slab of Al0.25Ga0.75N with Si3N4-covered polar faces, Si atom (bonded to 3 N at 1.79 to 1.86 Å and 1 Ga at 2.47 Å; 1.6 Å from the defect's centre; 0.8 Å into the amorphous Si3N4 from the interface at the N face (000-1) of Al0.25Ga0.75N) at an N vacancy (charge -1; 0.8 Å into the Al0.25Ga0.75N from the interface at the N face (000-1) of Al0.25Ga0.75N) in a stack
functional: HSE06 hybrid DFT
remark: one small model of the interface
IAO partial charge on Si in the ground state: 1.05 e

HfSiO4 on Si(001), Si atom (bonded to 1 O at 1.78 Å and 2 Si at 2.36 to 2.37 Å; 0.0 Å from the defect's centre; 0.3 Å into the Si from the interface) at a Si dangling bond (backed by two Si and one O) (charge -1; 0.3 Å into the Si from the interface) in a stack
functional: HSE06 hybrid DFT
remark: one small model of the interface
IAO partial charge on Si in the ground state: 0.11 e

SiO2/Si(001) interface, Si atom (bonded to 3 Si at 2.34 to 2.39 Å; 0.0 Å from the defect's centre; 0.8 Å into the Si from the interface) at a Si dangling bond (backed by three Si, a centre of the Pb family) (charge -1; 0.8 Å into the Si from the interface) in a stack
functional: HSE06 hybrid DFT
remark: one small model of the interface
IAO partial charge on Si in the ground state: -0.39 e